Compound	Space group	Case	Functional	Remark	Result
monoclinic ZrO2	P21/c	Se on O's site, charge +2, on the O site with 3 Zr at 2.05 to 2.16 Å	DFT-r2SCAN	-	Bader charge of O (one atom 2.3 Å from the defect's centre) -1.19 e; Bader charge of Zr (one atom 2.3 Å from the defect's centre) 2.52 e; Bader charge of O (one atom 2.4 Å from the defect's centre) -1.25 e; Bader charge of Zr (one atom 2.4 Å from the defect's centre) 2.56 e; Bader charge of Zr (one atom 2.6 Å from the defect's centre) 2.62 e; Bader charge of O (one atom 2.7 Å from the defect's centre, the lower in value of 2 sorts there) -1.37 e
hydroxylated (0001) slab of wurtzite ZnO (bridging OH: 5.6 nm⁻²)	-	O atom (in CH3O; bonded to C, and to 3 Zn of the surface) of the adsorbed product of the step OH* + MeOH → OMe* + H2O, coverage 0.92 per nm²	r²SCAN on r²SCAN+rVV10 geometries	the slab has an unscreened polarization field; the product may have lower forms	Bader charge of O (ground state) -1.21 e; Bader charge of O (with the core hole, counting its charge) -0.74 e; adsorbate's gain of Bader electrons with the core hole (which overstates the charge transfer) 0.30